DFT results

Within SevenNet-0 (machine-learned potential), Bi₃SbTe₂ (C2/c) (remark: doubtful: it relaxed to a cell whose proportions differ from the given one's by over 8%) is found to have a cell volume per atom of 34.0 Å³/atom. MgZnSiO₄ (P2/m) was studied in mBEEF, where its cell volume per atom equals 9.1 Å³/atom. Within OFR2, Sr₆AlGaO₂ (Fm3̄m) is found to have a cell volume per atom of 26.7 Å³/atom. Within hybrid DFT (HSE06), BiCoO₃ (Pnma) is found to have a cell volume per atom of 10.8 Å³/atom.